Calculations on the reaction HfCpCl3 → Hf(C5H5)Cl2* + Cl* (HfCpCl3 = trichloro(cyclopentadienyl)hafnium) on clean Co(0001) surface (0.84 nm² periodic slab model) with r²SCAN+rVV10 yield a Hf-Cl distance at the transition state (a bond that the reaction breaks) of 2.97 Å, a lower bound on the transition state's imaginary frequency of 47 cm-1 and a zero-point correction to the transition-state energy (relative to the separated reactants) of 0.00 eV.